{"formula": "cubic Ni6GaGe", "sg": "Fm-3m", "xc": "r²SCAN+SOC", "orbital moment of Ni for a-axis magnetisation [μB]": 0.014}
{"formula": "orthorhombic Rh5PtGa6", "sg": "Immm", "xc": "r2SCAN meta-GGA", "absorption cross section per unit volume of a small sphere in water from 400 to 700 nm [μm²/μm³]": 17, "absorption cross section per unit volume of a small sphere in water from 700 to 1350 nm [μm²/μm³]": 6.7}
{"formula": "tetragonal AcRuIrSi2", "sg": "I-4m2", "xc": "r2SCAN meta-GGA", "shortest Ir–Si distance [Å]": 2.39, "shortest Ru–Si distance [Å]": 2.39, "shortest Ac–Si distance [Å]": 3.35}
{"formula": "monoclinic Na3LiNp2Se6", "sg": "C2/m", "xc": "r²SCAN+rVV10", "mean atomic volume [Å3/atom]": 25}